| compound | case | functional | result |
|---|---|---|---|
| gaseous AsH(tBu)⁺ | singlet, rearranged, cation of: (tert-butyl)hydridoarsenic | ωB97X-D3(BJ) | minimum internuclear distance r_min(As–H) 1.521 angstrom; minimum internuclear distance r_min(As–C) 1.942 angstrom |
| gaseous AsH2(NMe2) | name: (dimethylamino)arsine | ωB97X-D3(BJ) | smallest arsenic–hydrogen internuclear separation (central atom to ligand) 1.519 angstrom; max. central atom-ligand distance d(As-H) 1.537 angstrom; As–N distance 1.845 angstrom; θ(H–As–H) 92 °; smallest angle between As–H and As–N bonds at the same As atom 95 °; θ_max(H–As–N) 99 ° |
| gaseous AsH2(NEtMe) | - | PBE0-D3(BJ) | d_min(As-H), central atom to ligand 1.522 angstrom; largest As-H separation between central As and a ligand H 1.540 angstrom; central-atom-to-ligand As-N distance 1.847 angstrom; IAO atomic charge at the As center 0.35 e; QTAIM atomic charge q(As) at the central atom 1.05 e |
| gaseous AsH2(NEt2) | name: (diethylamino)arsine | ωB97X-D3(BJ) | smallest arsenic–hydrogen internuclear separation (central atom to ligand) 1.519 angstrom; max. central atom-ligand distance d(As-H) 1.535 angstrom; As–N distance 1.844 angstrom; θ(H–As–H) 92 °; smallest angle between As–H and As–N bonds at the same As atom 98 °; θ_max(H–As–N) 100 ° |